First-principles data

Crystal  System  Method  Remark  Result
Co(0001) (clean surface)  ordered monolayer of the thiol C2H6S (R-SH → RS* + ½ H2, R = ethyl), 3.81 molecules per nm², 1 per cell  r2SCAN+rVV10 on rev-vdW-DF2 geometries  not checked against measurements  reaction energy per molecule relative to the uncoated surface and gas-phase molecules (negative = favorable) -1.82 eV; Φ_bare 5.12 eV
clean AlN(10-10) surface  ordered monolayer of the thiol C8H18S (R-SH → RS* + H*, R = octyl, H* on a surface anion), 2.59 molecules per nm², 2 per cell  rev-vdW-DF2  not checked against measurements  reaction energy per molecule relative to the uncoated surface and gas-phase molecules (negative = favorable) -3.59 eV; reaction energy per unit area relative to the uncoated surface and gas-phase molecules (negative = favorable) -9.3 eV/nm²
bare Cu(111)  ordered monolayer of the alcohol C8H18O (R-OH → RO* + ½ H2, R = octyl), 5.21 molecules per nm², 2 per cell  BEEF-vdW on rev-vdW-DF2 geometries  not checked against measurements  reaction energy per molecule relative to the uncoated surface and gas-phase molecules (negative = favorable) -0.33 eV; Φ_bare 4.99 eV
Ru(0001) (clean surface)  ordered monolayer of the alcohol C12H26O (R-OH → RO* + ½ H2, R = dodecyl), 4.54 molecules per nm², 2 per cell  optB88-vdW on rev-vdW-DF2 geometries  not checked against measurements  reaction energy per molecule relative to the uncoated surface and gas-phase molecules (negative = favorable) -2.14 eV
W(110) (clean surface)  ordered monolayer of the thiol C11H24OS (R-SH → RS* + ½ H2, R = 11-hydroxyundecyl), 4.72 molecules per nm², 1 per cell  optB88-vdW on rev-vdW-DF2 geometries  not checked against measurements  reaction energy per molecule relative to the uncoated surface and gas-phase molecules (negative = favorable) -3.61 eV
bare (0001) surface of α-Al2O3  ordered monolayer of the phosphonic acid C4H11O3P (R-PO(OH)2 → RPO3H* + H*, R = butyl, H* on a surface anion), 3.41 molecules per nm², 2 per cell  r2SCAN+rVV10 on rev-vdW-DF2 geometries  not checked against measurements; protons moved, so the layer isn't quite the equation's product; includes a rearrangement of the surface  reaction energy per molecule relative to the uncoated surface and gas-phase molecules (negative = favorable) -4.07 eV
bare monoclinic WO3(001)  ordered monolayer of the phosphonic acid C12H24F3O3P (R-PO(OH)2 → RPO3H* + H*, R = 12,12,12-trifluorododecyl, H* on a surface anion), 1.84 molecules per nm², 1 per cell  r2SCAN+rVV10 on rev-vdW-DF2 geometries  not checked against measurements; protons moved, so the layer isn't quite the equation's product  reaction energy per molecule relative to the uncoated surface and gas-phase molecules (negative = favorable) -3.01 eV
clean TiN(100) surface  ordered monolayer of the phosphonic acid C8H19O3P (R-PO(OH)2 → RPO3H* + ½ H2, R = octyl), 4.48 molecules per nm², 2 per cell  rev-vdW-DF2  not checked against measurements  reaction energy per molecule relative to the uncoated surface and gas-phase molecules (negative = favorable) -3.65 eV; reaction energy per unit area relative to the uncoated surface and gas-phase molecules (negative = favorable) -16.3 eV/nm²; Φ_bare 3.19 eV
bare Mo(110)  ordered monolayer of the phosphonic acid C4H11O3P (R-PO(OH)2 → RPO3* + H2, R = butyl), 4.09 molecules per nm², 2 per cell  rev-vdW-DF2  not checked against measurements  reaction energy per molecule relative to the uncoated surface and gas-phase molecules (negative = favorable) -3.51 eV; reaction energy per unit area relative to the uncoated surface and gas-phase molecules (negative = favorable) -14.4 eV/nm²; Φ_bare 4.84 eV
pristine (001) facet of monoclinic-phase HfO2  ordered monolayer of the phosphonic acid C10H6F17O3P (R-PO(OH)2 → RPO3H* + H*, R = 1H,1H,2H,2H-perfluorodecyl, H* on a surface anion), 3.79 molecules per nm², 1 per cell  BEEF-vdW on rev-vdW-DF2 geometries  not checked against measurements; includes a rearrangement of the surface  reaction energy per molecule relative to the uncoated surface and gas-phase molecules (negative = favorable) -3.53 eV
pristine (101) face of TiO2 in the anatase structure  ordered monolayer of the carboxylic acid C3H6O2 (R-COOH → RCOO* + H*, R = ethyl, H* on a surface anion), 3.45 molecules per nm², 2 per cell  r2SCAN+rVV10 on rev-vdW-DF2 geometries  not checked against measurements  reaction energy per molecule relative to the uncoated surface and gas-phase molecules (negative = favorable) -1.58 eV
clean Cu2O(111) surface  ordered monolayer of the sulfonic acid C6H6O3S (R-SO3H → RSO3* + H*, R = phenyl, H* on a surface anion), 4.84 molecules per nm², 3 per cell  r2SCAN+rVV10 on rev-vdW-DF2 geometries  not checked against measurements; a non-stoichiometric surface may be more stable; not every molecule is bonded to the surface; protons moved, so the layer isn't quite the equation's product; includes a rearrangement of the surface  reaction energy per molecule relative to the uncoated surface and gas-phase molecules (negative = favorable) -1.99 eV
Au(111) (clean surface)  ordered monolayer of the thiol C6HF5S (R-SH → RS* + ½ H2, R = pentafluorophenyl), 3.43 molecules per nm², 2 per cell  rev-vdW-DF2  not checked against measurements; without the metal adatoms that real thiolates bind; without the herringbone reconstruction  reaction energy per molecule relative to the uncoated surface and gas-phase molecules (negative = favorable) -0.80 eV; reaction energy per unit area relative to the uncoated surface and gas-phase molecules (negative = favorable) -2.7 eV/nm²
Pt(111) (clean surface)  ordered monolayer of the thiol C6H6S (R-SH → RS* + ½ H2, R = phenyl), 5 molecules per nm², 2 per cell  optB88-vdW on rev-vdW-DF2 geometries  not checked against measurements  reaction energy per molecule relative to the uncoated surface and gas-phase molecules (negative = favorable) -1.57 eV
pristine (-111) facet of monoclinic-phase ZrO2  ordered monolayer of the carboxylic acid C3H6O2 (R-COOH → RCOO* + H*, R = ethyl, H* on a surface anion), 4.51 molecules per nm², 2 per cell  rev-vdW-DF2  not checked against measurements  reaction energy per molecule relative to the uncoated surface and gas-phase molecules (negative = favorable) -1.97 eV; reaction energy per unit area relative to the uncoated surface and gas-phase molecules (negative = favorable) -8.9 eV/nm²
bare Ag(111)  ordered monolayer of the phosphonic acid C18H39O3P (R-PO(OH)2 → RPO3H* + ½ H2, R = octadecyl), 4.63 molecules per nm², 1 per cell  r2SCAN+rVV10 on rev-vdW-DF2 geometries  not checked against measurements  reaction energy per molecule relative to the uncoated surface and gas-phase molecules (negative = favorable) -2.81 eV; Φ_bare 4.53 eV